WMoSTe3 [No. 156], vanadium on the Mo site, 1 in 4; vdW-DF-cx (remark: doubtful: it includes the strain energy of another functional's geometry); substitutional energy: -0.01 eV
delafossite AgAlO2 [R-3m], Sc substituting for Al, 1 in 7; MACE-MPA-0 (machine-learned potential); substitutional energy: -0.79 eV